First-principles data

We ran r2SCAN-D4/SMD//B3LYP-D4 on the scission of the Si-N bond of Si(OH)3-NHSi(OH)3 (a Si3N4 model cluster) by HF2⁻ in aqueous solution (3 additional explicit H₂O, etchant at 1 mol L⁻¹, associative reaction path) (remark: this method missed its lab check; the change with temperature is unreliable; ωB97M-V's Si-N barriers are far below those from measured etch rates) and found that its log10 of the Eyring rate constant per bond (s⁻¹) at 80 °C and 1 M etchant is 6.3. When interstitial Au in diamond cubic Si [Fd-3m] (charge 0, spin 1/2, about Td symmetry, nucleus: Si with 4 Si at 2.34 to 2.35 Å, 4.83 Å from the atom with the most spin, mean of 4 alike) is calculated with DD-PBE0 on HSE06 geometries (remark: this charge is never the stable one; probably depends on the cell's size; the isotropic part lacks core polarization), the A$_{iso}$(²⁹Si) is -64.8 MHz and the anisotropic ²⁹Si hyperfine constant b (A∥ = a + 2b) is -3.58 MHz. We ran r2SCAN+rVV10 on Y-doped wurtzite Al$_{0.67}$Sc$_{0.33}$N with Y on 8.33% of cation sites ((0001) film, 0% epitaxial strain, one Al$_{28}$Sc$_{16}$Y$_4$N$_{48}$ SQS supercell) (remark: not checked against measurements) and found that its static dielectric tensor component ε$_{11}$ = ε$_{22}$ at constant strain (3 ∥ c) is 10.09 and its c-axis static dielectric constant, strain-clamped is 13.94. We ran TASK on an As dangling bond (backed by one As, one Ga and one In) with added H near the interface of Al2O3 on As-terminated In0.5Ga0.5As(001) (d = 0.9 Å into In$_{0.5}$Ga$_{0.5}$As, interface 1: upper As-term. In$_{0.5}$Ga$_{0.5}$As(001)/Al$_2$O$_3$) (remark: one site in one model; one charge is only metastable; a lower structure may be missing; the defect moves or rebonds away from this site; the same calculation in HSE06 missed its lab check) and found that its 0/-1 trap level above the In$_{0.5}$Ga$_{0.5}$As valence band edge is 0.91 eV. When the In + Lu system (two neutral atoms in free space) (lowest-lying state found, unrestricted orbitals) is calculated with scalar-relativistic r2SCAN, the net number of unpaired spins at a separation of 0.9 Å is 4, the net number of unpaired spins at a separation of 1 Å is 4, the net number of unpaired spins at a separation of 1.1 Å is 4, the net number of unpaired spins at a separation of 1.2 Å is 4, the net number of unpaired spins at a separation of 1.3 Å is 4 and the net number of unpaired spins at a separation of 1.4 Å is 4. We ran RPBE on rescaled r2SCAN geometries on an unsupported nanowire of diameter 0.74 nm with its axis along [100], made of PtSi [Pnma] (16-atom Pt$_8$Si$_8$ repeat unit) (remark: this method missed its lab check on elements' work functions; partly reconstructed from the ideal cut; counted from a Fermi level inside its gap) and found that its workfunction ϕ is 4.66 eV. When the second transition state in the aqueous cleavage of the Si-H bond of Si(GeH3)(OH)2-H (a cluster model of SiGe) by HF (3 further explicit waters, etchant at 1 mol/L, associative path; at this point: Si-H breaks and H transfer) is calculated with ωB97M-V/SMD//B3LYP-D4, the Si–H(leaving group) Wiberg bond index is 0.35, the IAO-derived charge of the silicon center is 1.49 e and the IAO charge q(H) of the leaving atom is -0.26 e. We ran DD-RSH-CAM on a Cr interstitial defect (Cr$_{i}$) in polar orthorhombic ZrO$_2$ (remark: this charge state isn't settled) and found that its nearest-neighbour Cr–O distance, charge state +6 is 1.81 Å, its nearest-neighbour Cr–O distance, charge state +4 is 1.80 Å, its nearest-neighbour Cr–O distance, charge state +3 is 1.90 Å, its nearest-neighbour Cr–O distance, charge state +2 is 1.92 Å, its nearest-neighbour Cr–O distance, charge state +1 is 1.94 Å and its nearest-neighbour Cr–O distance, charge state 0 is 1.94 Å. We ran r2SCAN + one-dimensional multiphonon theory with HSE06 coupling on a F substitutional on C (F$_{C}$) in 4H-SiC [P6$_3$mc] (at the k site of the C sublattice, magnetization 0 μB (charge state +3) and 1 μB (charge state +2), metastable geometry in charge state +3) (remark: one charge is never the lowest (negative U); the repulsion is overstated; such values missed their lab check badly, and real capture can be far faster) and found that its hole trapping cross-section at 300 K, direct multiphonon mechanism, trap charge +2 before capture is 3.1e-20 cm². We ran r2SCAN+rVV10 on the reaction Mo(C6H6)(C6H6·H)* + H2 → Mo(C6H6·H)(H2)* + C6H6 (with further changes of bonds, with the co-reactant's H-H bond parted) on amorphous SiO2 with 4.1 OH per nm², carrying the product of O-H* + Mo(C6H6)2 → O-Mo(C6H6)(C6H6·H)* (slab cell with a surface area of 1.45 nm²) (remark: not checked against measurements; a lower path may exist; from a constrained structure, not a true saddle; one patch of a glass that a learned potential made; the precursor's own reaction is doubtful; the slab has a lower form) and found that its activation barrier from the adsorbed state is 1.15 eV and its energy of the transition state with respect to the separated reactants is 1.06 eV. We ran r2SCAN ΔSCF on r2SCAN+rVV10 geometries on an N atom (bonded to 2 C and Zr, and to Zn of the surface) of intact adsorbed ZrCp(NMe2)3 on bare amorphous InGaZnO4 (coverage 0.86 per nm²) (remark: not checked against measurements; one small patch, and a learned potential made the glass; at best metastable, as a reacted form is lower) and found that its N 1s CLS w.r.t. N coordinated to 2 C and 1 Zr in the free CpZr(NMe2)3 molecule is 1.64 eV, its initial-state part of the N 1s shift (relative to N bonded to 2 C and Zr in gaseous ZrCp(NMe2)3) is 2.71 eV and its final-state (screening) part of the N 1s shift (relative to N bonded to 2 C and Zr in gaseous ZrCp(NMe2)3) is -1.07 eV. We ran HSE06 (relaxed in HSE06) + transition-state theory with r2SCAN prefactors on H_i in a-In-Ga-Zn-O (In:Ga:Zn = 3:2:1) (remark: a learned potential made the glass; the activation energy is too high, to judge by measurements) and found that its sample-to-sample spread (σ) of the diffusion activation energy E$_a$, q = +1, over 100–400 °C is 0.20 eV. When a La substitutional on Li (La$_{Li}$) in trigonal LiNbO$_3$ is calculated with r2SCAN with HSE06 band edges (remark: the carriers may be the host's own; a charge may not be stable), the ZPL (e⁻ capture at q = +3) is 4.30 eV, the relaxation energy for electron capture in charge state +3 is 1.05 eV, the average phonon energy ⟨ħω⟩ for electron trapping at a defect of charge +3 is 62 meV, the HR factor S, lower limit (e⁻ capture, charge state +3) is 16.9, the classical ΔE$_b$ for nonradiative electron capture at charge +3 is 2.51 eV and the full width at half maximum of the emission band at 300 K for electron capture at charge +3 is 0.66 eV. We ran HSE06 ΔSCF on the mean line of the regular Si atoms inside the Si in a stack of (110)Si/SiO$_2$ structure (remark: one small model of the interface) and found that its Si 2p BE (vs. Si VBM, calibrated to one measured line) is 99.14 eV. When a Gd substitutional on Ga (Gd$_{Ga}$) in wurtzite GaN [P6$_3$mc] (charge state q = 0) is calculated with r2SCAN + T-matrix (remark: not checked against measurements), the resonance frequency for phonon scattering is 2.6 THz. We ran RPBE//rev-vdW-DF2 on the reaction cyclo[CH$_2$CH$_2$CH$_2$CHCH]* → cyclo[CH$_2$CH$_2$CHCHCH]* + H* on Al-terminated Al$_3$Ta(110) (remark: not checked against measurements) and found that its ΔE$_{rxn}$ (species adsorbed separately) is 0.25 eV.